Simulation summary

Calculations on the gas-phase dissociative ionization e⁻ + ZnCl(NEt2) → ZnCl + NEt2⁺ (rearranged) + 2 e⁻ with B2GP-PLYP-D3(BJ)//ωB97X-D3(BJ) (remark: not checked against measurements) yield a thermochemical threshold at 0 K of 8.06 eV.

Calculations on MoO2Br2 adsorbed on a full inhibitor layer of acetic acid (bound by AcOH + OH* → C2H3O2* + H2O; 5.4 per nm²) on OH-terminated amorphous Al$_{2}$O$_{3}$ (7.2 OH nm⁻²) (1.11 nm² of surface per supercell) with transition-state theory on rev-vdW-DF2//r2SCAN+rVV10 (remark: not checked against measurements; one patch of a glass that a learned potential made; the reference layer relaxed to a lower form; the slab has a lower form; with estimated vibrations) yield an Arrhenius parameter E$_{a}$ of molecular desorption at 400 °C of 0.71 eV, a common logarithm of k$_{des}$ in s⁻¹ for the molecularly adsorbed species leaving intact at 250 °C of 10.8 and a common logarithm of k$_{des}$ in s⁻¹ for the molecularly adsorbed species leaving intact at 400 °C of 12.3.

Calculations on gaseous Ni(nacnac)2 (nacnac: N,N'-dimethyl-2,4-pentanediiminato) with ωB97M-V//PBE0-D3(BJ) yield a multiplicity (2S + 1) of the ground state of 3.

Calculations on [Al(CH$_{3}$CH(CH$_{2}$)CH$_{3}$)2F] adsorbed on a γ-TiAl(110) slab terminated by Al atoms with rev-vdW-DF2 yield an internal Al-F bond length of the adsorbate of 1.88 angstrom.

With HSE06 + transition-state theory with a kT/h prefactor, we obtain for an O vacancy in the interfacial region of orthorhombic Hf$_{0.5}$Zr$_{0.5}$O$_{2}$(100) on amorphous Al$_{2}$O$_{3}$ (0.7 Å into the amorphous Al2O3 from interface 1, total charge +2, reaction: H in the O vacancy + H on a nearby anion → the vacancy + H2) (remark: one path at one site in one model; not checked against measurements) a decadic logarithm of the ZPVE-corrected rate constant of the reverse reaction in s⁻¹ at 125 °C of 10.6 and a decadic logarithm of the ZPVE-corrected rate constant of the reverse reaction in s⁻¹ at 400 °C of 11.8.

Calculations on the gas-phase dissociation AlHMe → AlH + CH3 with CCSD(T)//ωB97X-D3(BJ) (remark: not checked against measurements) yield a dissociation energy at 0 K of 1.91 eV.

Calculations on decomposition of adsorbed Ru(CO)$_{3}$ to adsorbed Ru(CO)$_{2}$ and adsorbed CO on the Ru(10$\bar{1}$5) surface with RPBE//rev-vdW-DF2 (remark: this method puts whole depositions too far uphill) yield an energy of reaction with all species adsorbed separately of -0.12 eV.

With RPBE on r2SCAN geometries, we obtain for Ir-for-Zr substitution in amorphous ZrB$_{2}$ (arithmetic mean over sites) (remark: not checked against measurements; a learned potential made the glass; some hops don't start from their lowest state; sites were chosen for an easy hop of the host's atom) a migration barrier into a neighboring Zr vacancy of 1.32 eV.

Calculations on HfSi in Pnma, orthorhombic with r2SCAN + defect scattering theory (remark: not checked against measurements; only the initial slope, as a whole at.% may add far less; spin-orbit coupling would change it) yield a vacancy resistivity per at.% of Hf in excess of stoichiometry, dilute limit, for vacant Si sites of 199 μΩ-cm.

Calculations on an Mo adatom at a close-packed step edge on Mo(110) with transition-state theory on r2SCAN+rVV10 (remark: this method missed its lab check on barriers; the slab's magnetism may be an artefact) yield a single-path rate of adatom descent at the step via the hopping mechanism at 25 °C of 2.5e-15 s⁻¹, a single-path rate of adatom descent at the step via the hopping mechanism at 100 °C of 6.4e-10 s⁻¹, a single-path rate of adatom descent at the step via the hopping mechanism at 250 °C of 0.00096 s⁻¹ and a single-path rate of adatom descent at the step via the hopping mechanism at 400 °C of 2.5 s⁻¹.

Calculations on a neutral aluminum-site vacancy (VAl) in CuAl$_{2}$ in I4/mcm, tetragonal (Al chemical potential set to that of the pure element) with DFT (r2SCAN) (remark: not checked against measurements) yield a ΔE$_{f}$ of 1.35 eV.

Calculations on an interstitial copper atom next to an aluminum-on-silicon substitution (Cu$_{i}$–Al$_{Si}$) in alpha-quartz SiO$_{2}$ (charge +1, spin 1/2, about C1 symmetry, nucleus: O with 2 Si at 1.63 to 1.64 Å, 2.62 Å from the atom with the most spin) with hybrid DFT (HSE06) yield an isotropic part of the ¹⁷O hyperfine tensor of -11.5 MHz, an A$_{dip}$(¹⁷O) (A∥ = A$_{iso}$ + 2A_dip) of -2.67 MHz, a nuclear quadrupole coupling constant of ¹⁷O of -4.94 MHz, a quadrupolar asymmetry parameter η$_{Q}$ of 0.70, a site spin magnetisation (Voronoi-cell integration) of 0.013 electrons and an integrated s spin density inside the atomic PAW sphere of 0.001 electrons.

With r2SCAN+rVV10//rev-vdW-DF2, we obtain for the surface reaction CH$_{2}$COH_ads → CHCOH_ads + H_ads on single-crystal Ni(111) (remark: not checked against measurements) an energy of reaction with all species adsorbed separately of -0.61 eV.

With B2GP-PLYP-D3(BJ)//ωB97X-D3(BJ), we obtain for the gas-phase dissociative electron attachment e⁻ + Ru(allyl)Br → Ru(allyl) + Br⁻ (remark: not checked against measurements) a thermochemical threshold at 0 K of 0.35 eV.

Calculations on O interstitial in amorphous In-Ga-Zn-O (In:Ga:Zn = 1:1:2) (peroxide dumbbell when relaxed at charge 0, O–Ga 1.94 Å and O–Zn 1.98/2.24 Å at one end, O–Zn 2.09/2.22 Å at the other, ε$_{F}$ at CBM, vs. ½O$_{2}$) with HISS (remark: a learned potential made the glass; not checked against measurements, and a related check on crystals missed; a single hole may be bound too weakly; one site in one model) yield a defect formation energy E^f[X^q] for q = -1 of -0.15 eV.

With HSE06 on r2SCAN geometries, we obtain for an O atom (bonded to 3 In; 3.57 Å from the defect) at interstitial H (charge +1; as a hydroxyl; nearest metals Zn at 2.6 Å, Ga at 2.7 Å, In at 2.7 Å, Zn at 2.7 Å and Zn at 2.8 Å) in melt-quenched amorphous InGaZnO$_{4}$ (quench rate 270 K/ps) (remark: such values missed their lab check; a learned potential made the glass) a C_Q(¹⁷O) of 4.20 MHz.